DFT results

1. α-Ge, Li interstitial, most stable configuration of each charge state: DD-r2SCAN isotropic principal value of the elastic dipole (positive if it expands the crystal) (charge +1, Fermi level at the valence band top) 4.1 eV
2. CsCl-type NiAl, Au-for-Ni substitution: r²SCAN (remark: not checked against measurements) isotropic principal value of the elastic dipole (positive if it expands the crystal) 9.7 eV
3. diamond cubic Si, Mg interstitial, most stable configuration of each charge state: DD-r2SCAN (remark: unreliable, as a carrier is only weakly bound) isotropic principal value of the elastic dipole (positive if it expands the crystal) (charge 0) 6.2 eV
4. zinc-blende SiC, Mg-for-Si substitution, most stable configuration of each charge state: r²SCAN (remark: not checked against measurements) isotropic principal value of the elastic dipole (positive if it expands the crystal) (charge -2, Fermi level at the valence band top) 11.4 eV
5. zinc-blende SiGe (F-43m), Ir-for-Si substitution, ordered phase of the alloy, minimum-energy defect configuration at each q: DD-r2SCAN (remark: not checked against measurements) isotropic principal value of the elastic dipole (positive if it expands the crystal) (charge +1, Fermi level at the valence band top) 0.0 eV
6. 3C-GaP, Ge-for-P substitution, most stable configuration of each charge state: r²SCAN (remark: not checked against measurements) isotropic principal value of the elastic dipole (positive if it expands the crystal) (charge -1, Fermi level at the valence band top) 3.0 eV
7. CsCl-type RuAl, Fe-for-Al substitution: PBEsol (remark: not checked against measurements) isotropic principal value of the elastic dipole (positive if it expands the crystal) -2.3 eV
8. Ag (Fm-3m), Rh on Ag's site: r²SCAN (remark: the same calculation in PBEsol missed its lab check) isotropic principal value of the elastic dipole (positive if it expands the crystal) -3.0 eV
9. cubic Al (Fm-3m), Zr substitutional: r²SCAN (remark: the same calculation in PBEsol missed its lab check) isotropic principal value of the elastic dipole (positive if it expands the crystal) 5.3 eV
10. NiSi2 (Fm-3m), Cr on Ni's site: r²SCAN (remark: not checked against measurements) isotropic principal value of the elastic dipole (positive if it expands the crystal) -2.5 eV
11. fcc Ir (Fm-3m), Ta on Ir's site: RPBE (remark: the same calculation in PBEsol missed its lab check) isotropic principal value of the elastic dipole (positive if it expands the crystal) 6.2 eV
12. Cu (Fm-3m), Y on Cu's site: RPBE (remark: the same calculation in PBEsol missed its lab check) isotropic principal value of the elastic dipole (positive if it expands the crystal) 13.8 eV
13. rock-salt TiN (Fm-3m), Li on Ti's site: r²SCAN (remark: not checked against measurements) isotropic principal value of the elastic dipole (positive if it expands the crystal) -3.9 eV
14. rock-salt ZrN (Fm-3m), Sn-for-Zr substitution: PBEsol (remark: not checked against measurements) isotropic principal value of the elastic dipole (positive if it expands the crystal) 5.2 eV
15. cubic diamond (C), W substitutional, most stable configuration of each charge state: HSE06 isotropic principal value of the elastic dipole (positive if it expands the crystal) (charge 0) 44.2 eV
16. zinc-blende ZnS (F-43m), O interstitial, at the energy minimum of the migration path: PBEsol (remark: not checked against measurements) isotropic principal value of the elastic dipole (positive if it expands the crystal) (charge -2, Fermi level at the valence band top) 4.7 eV
17. BN (F-43m), interstitial Mg, in the lowest form on its migration path: HSE06 (remark: not checked against measurements) isotropic principal value of the elastic dipole (positive if it expands the crystal) (charge +2, Fermi level at the valence band top) 34.2 eV
18. fcc Ni, O interstitial, at the energy minimum of the migration path: PBEsol (remark: a rival form or path lies close; the same calculation in RPBE missed its lab check) isotropic principal value of the elastic dipole (positive if it expands the crystal) 16.5 eV
19. fcc Rh, In substitutional: PBEsol (remark: this method missed its lab check) isotropic principal value of the elastic dipole (positive if it expands the crystal) 9.7 eV
20. cubic Pt (Fm-3m), N interstitial, at the energy minimum of the migration path: RPBE (remark: the same calculation in PBEsol missed its lab check) isotropic principal value of the elastic dipole (positive if it expands the crystal) 16.8 eV
21. cubic MgO (Fm-3m), H interstitial, most stable configuration of each charge state: r²SCAN (remark: not checked against measurements) isotropic principal value of the elastic dipole (positive if it expands the crystal) (charge -1, Fermi level at the valence band top) 11.6 eV
22. hexagonal close-packed Ti, Si substitutional: RPBE (remark: the same calculation in PBEsol missed its lab check) isotropic principal value of the elastic dipole (positive if it expands the crystal) -4.9 eV
23. fluorite-type CoSi2 (Fm-3m), vacancy of Co: r²SCAN (remark: not checked against measurements) isotropic principal value of the elastic dipole (positive if it expands the crystal) -4.5 eV
24. fcc Au, Si substitutional: PBEsol (remark: this method missed its lab check) isotropic principal value of the elastic dipole (positive if it expands the crystal) -1.7 eV